Sb(NMe2)3 adsorbed on bare Cu(111) (molecular adsorbate, areal density 1.14 nm⁻²) was studied in vdW-DF2, where its shortest bond from adsorbate Sb to surface Cu equals 2.71 Å.